Task: estimate the rev-vdW-DF2 result for Sr₂Cu₄Ga₃Sn (P4̄m2, tetragonal).
Answer: formation energy per atom -0.30 eV per atom

Task: estimate the GGA-PBEsol result for perovskite cadmium metastannate(0 0 1) (11.0 Å film).
Answer: conduction band minimum below the vacuum level 5.92 eV